Computed values

formula & symmetry & case & functional & remark & result \\
\hline
Sn$_{2}$ZrS$_{3}$Se$_{3}$ & P3m1, trigonal & pressure: 2 GPa & rVV10 & - & volume 23.8 Å³/atom \\
Hf$_{3}$TaN & Pm-3m, cubic & - & MACE-MPA-0 (machine-learned potential) & - & volume 17.4 Å³/atom \\
K$_{2}$Li$_{2}$SnSe$_{4}$ & C2/m, monoclinic & - & PET-OMat-S (machine-learned potential) & - & shear modulus (Hill average) 15.43 GPa; Young's modulus (Hill average) 38.74 GPa; Poisson's ratio (Hill average) 0.256; longitudinal speed of sound in a polycrystal 3.527 km/s; transverse speed of sound in a polycrystal 2.020 km/s; elastic Debye temperature 226.4 K \\
NbW$_{3}$ & P4/mmm, tetragonal & - & LDA & - & formation energy -0.07 eV/atom \\
Pd$_{3}$FeAg$_{2}$ & P4/mmm, tetragonal & - & HSEsol & - & density of states within about 0.2 eV of the Fermi level 0.315 states/eV per atom; spin polarisation near the Fermi level -37.17 %; largest spin moment on one atom 3.705 μB \\
Ti$_{4}$WCo$_{3}$ & P4/mmm, tetragonal & - & r²SCAN+rVV10 & - & volume 13.6 Å³/atom \\
H$_{2}$InI$_{3}$Br$_{2}$ & P1, triclinic & - & r²SCAN+D3(BJ) & - & mean distance from Br to its nearest neighbour 2.018 Å \\
SnGe$_{3}$S$_{4}$ & Pm, monoclinic & - & rVV10 & without LO-TO splitting & highest zone-center phonon 301 cm-1 \\